- Re10OsC3N2 [P-6m2], rich: C: r2SCAN surface energy of the lowest termination of the easiest face at the C-rich limit 1.26 J/m², work function of the lowest termination of the easiest face at the C-rich limit 6.86 eV
- Mg7Lu2 [R3m]: r2SCAN volume 24.4 Å³/atom
- ZnTi5Sb2 [I4/mcm]: r2SCAN+rVV10 shear modulus 74 GPa, Young's modulus 186 GPa
- AuWTa [P4/nmm]: PBEsol shear modulus 75 GPa, Young's modulus 204 GPa
- Mo4Cu2Sr3O16 [P-1]: r2SCAN+U formation energy -2.27 eV/atom
- Pd5IrTe4 [C2]: r2SCAN shear modulus 34 GPa, Young's modulus 92 GPa
- LiTaB2O6 [R-3]: r2SCAN+U shear modulus 45 GPa, Young's modulus 111 GPa
- Ru4TaHfSc2(11-20) [R-3m]: r2SCAN surface energy 2.54 J/m2
- NbRbO3(001) [P4mm]: r2SCAN (remark: may be polar) surface energy 0.62 J/m2
- Ti2Al22NiMg2Na2O41 [C2/m]: HSE06 calculated least direct gap 4.14 eV
- NiBaLi2Rb2As2S2 [Pmma]: r2SCANh volume 24.4 Å³/atom
- InTcFe2 [I4/mmm]: r2SCAN, with faces that a learned potential relaxed and DFT didn't formation energy of a 5 nm particle, from slabs that a learned potential relaxed and DFT didn't 0.256 eV per atom
- Pt2Ni7B8 [C2/m]: r2SCAN shear modulus 95 GPa, Young's modulus 255 GPa
- Ga3Nb8N4 [P-6m2]: r2SCAN shear modulus 95 GPa, Young's modulus 247 GPa
- Cu4PtCa [P-6m2]: r2SCAN density 8.82 g/cm³, energy above competing phases 25 meV/atom, cohesive energy 4.21 eV/atom, states at Fermi level 0.28 per eV per atom
- Sn4Sc18N17 [P-3m1]: r2SCAN+rVV10 mean surface energy of the equilibrium shape 1.09 J/m², share of the equilibrium shape on its main form of face 69 %, flatness of the equilibrium shape 4.3, elongation of the equilibrium shape 1, sphericity of the equilibrium shape 0.63, formation energy of a 5 nm particle -1.818 eV per atom
- Lu2Ni2O7 [Fd-3m]: r2SCANh calculated least direct gap 1.74 eV, density 8.54 g/cm³, energy above competing phases 41 meV/atom
- Cd2Cu6Sc2Ba3O5 [Pmm2]: r2SCAN formation energy -1.71 eV/atom
- Mo7CrAgRb7Sb8O48 [Cm]: r2SCAN volume 15.2 Å³/atom
- orthorhombic GeS, N replacing S: the study of a defect (r2SCAN+rVV10, against HSE06's band edges, with one trapped carrier's self-interaction removed) defect's formation energy in mid-gap, under the growth that favours it 1.75 eV
- CsCu3Co4Ge2O12 [P321], no spin: r2SCAN+U volume 12.2 Å³/atom
- Re3VC2(10-12) [P63/mmc]: PBEsol work function 4.94 eV
- TcAl7MgAg7F32 [P1]: r2SCAN (remark: the magnetic order is undecided) magnetic moment 0.10 μB/atom
- OsRuLaSi2 [I-4m2]: r2SCAN, at 300 K with vibrations volume at 300 K with vibrations by r2SCAN 18.07 Å³ per atom
- Al2Ba2Se5 [Pbca]: the study of doping limits (r2SCAN+rVV10, against HSE06's band edges) p-type doping limit above the valence-band top -0.03 eV, n-type doping limit below the conduction-band bottom 0.59 eV, higher doping limit 0.59 eV
- CuCo2Fe9(111) [P4/mmm]: r2SCAN surface energy 2.55 J/m2
- NiCs2Te3(110) [Cmcm]: r2SCAN+rVV10 (remark: the crystal distorts in a learned potential) semilocal ionisation energy 3.02 eV, semilocal electron affinity 2.73 eV
- TlYSe2 [I4/mcm], (110) surface: HSE06, as a correction to r2SCAN+rVV10 (remark: the crystal distorts in a learned potential) ionisation energy by HSE06 4.73 eV, electron affinity by HSE06 at the most stable face 3.56 eV
- Te2Se [P63mc]: rev-vdW-DF2 magnetic moment 0.00 μB/atom
- YAu3 [Pmmn]: r2SCAN density 14.22 g/cm³, cohesive energy 4.36 eV/atom, states at Fermi level 0.324 per eV per atom
- Ba3AlBi3 [Cmce], (001) surface: r2SCAN+rVV10 surface energy 0.38 J/m2
- Y12RuGe8Si3 [Amm2]: HSE06 calculated band gap 0.00 eV